First-principles data

| compound | case | functional | remark | result |
|---|---|---|---|---|
| gas-phase dissociation SbH2(iPr) → SbH2 + iPr | - | B2GP-PLYP-D3(BJ)//ωB97X-D3(BJ) | not checked against measurements | bond dissociation energy (BDE) at 0 K 2.09 eV |
| pristine GaAs(110) | surface Ga atom (bonded to 3 As, and to O of the adsorbate; 0.5 Å below the adsorbate-free surface's top heavy atom) beside intact adsorbed acetic acid, coverage 0.74 per nm² | PBEsol ΔSCF on r2SCAN+rVV10 geometries | its lab check passed, but had no case like this | Ga 2p3/2 relative binding energy (substrate line set to zero) 0.18 eV |